Simulation summary

| Crystal | Symmetry | Functional | Result | expt. |
|---|---|---|---|---|
| chalcopyrite CuAlTe2 | - | Boltzmann equation in r2SCAN | proportion of κL due to wave-like phonon tunnelling at room temperature (Boltzmann equation, r2SCAN) 1.13 %; lattice thermal conductivity anisotropy ratio κ_max/κ_min at room temperature (BTE, r2SCAN) 1.01; r2SCAN BTE phonon thermal conductivity κph in the direction of poorest heat conduction at room temperature 9.70 W m⁻¹ K⁻¹; mean relative phonon linewidth at room temperature (r2SCAN) 1.0 %; κl,avg (300 K, phonon BTE, r2SCAN) 9.77 W m⁻¹ K⁻¹ | thermal conductivity 0.0325 W/(cm K) (chalcopyrite) |
| triclinic Fe13Ti7O30 | P1, #1 | r2SCAN+U with the gap of HSE06, with independent particles | optical constant k of the film at 248 nm 1.01; Re(ñ) of the film at 248 nm 2.50 | - |
| AlSb | - | HSE06, on the structure from r2SCAN | optical dielectric constant ε∞ calculated with HSE06 10.01 | electronic permittivity 10.2 (cubic) |
| triclinic Al11O15N | P1, #1 | r²SCAN | κ_lat along the a axis at room temperature from the phonon Boltzmann equation in r2SCAN 29.30 W m⁻¹ K⁻¹; b-axis lattice thermal conductivity at room temperature from the Boltzmann transport equation with r2SCAN 29.17 W m⁻¹ K⁻¹; c-axis lattice thermal conductivity at room temperature from the Boltzmann transport equation with r2SCAN 27.03 W m⁻¹ K⁻¹; κ-weighted median phonon MFP (r2SCAN, BTE, 300 K) 138.0 nm; isotopically pure average lattice thermal conductivity at room temperature (r2SCAN, BTE) 28.49 W m⁻¹ K⁻¹; relative weight of four-phonon processes in the scattering of heat-conducting phonons at room temperature (r2SCAN Boltzmann transport) 2.2 % | - |
| monoclinic SrLa5Bi6(10-1) surface | C2/m, #12 | r2SCAN+rVV10 | E_vac − EF 4.3 eV | - |
| tetragonal Ag2BeSnS4 | I-42m, #121 | G0W0@r2SCAN, with spin-orbit coupling where it matters, at 300 K | G0W0 hole density-of-states effective mass 1.40 m0 | - |
| orthorhombic YSc2O4 | Cmcm, #63 | GGA-PBEsol | smallest principal value of the phonon-limited resistivity tensor at room temperature 22.34 μΩ-cm; ρ_max/ρ_min over crystal directions 6.63; phonon contribution to the electrical resistivity at 77 K (Ziman formula) 3.83 μΩ-cm; temperature coefficient of the phonon-limited resistivity at room temperature 0.438 % per K; Drude relaxation time at room temperature 12.0 fs; Drude plasma frequency ωp from PBEsol 2.92 eV | - |
| trigonal BiAlTeO6 | P312, #149 | r²SCAN | calculated Eg 3.1 eV | - |
| Ta3Se2 | I4/mmm | vdW-DF3-opt2 | E_form -0.5 eV per atom | - |
| orthorhombic Ca3AlAs3 | Pnma, #62 | r²SCAN | crystal density 3.60 g/cc; decomposition energy ΔEd (compound minus competing phases) -32 meV atom⁻¹; E_coh per atom 3.91 eV per atom | - |
| rhombohedral Th2Zn2Te(01-18) surface | R-3m, #166 | r2SCAN+rVV10 | surface energy per unit area 1.3 J/m^2 | - |
| tetragonal Cu2BeGeS4 | I-42m, #121 | HSE06 | E_form -0.6 eV per atom | - |